Calculated properties

[r2SCAN+rVV10] HfZr3Ti4N4 (Pm), neutral N vacancy (next to 4 Ti and 2 Zr), 24-atom cell, from the pure elements: defect formation energy = 4.70 eV
[r2SCAN] K2NiF4-type Ca2SiO4, (001) slab, film thickness 5.8 Å: IP = 4.13 eV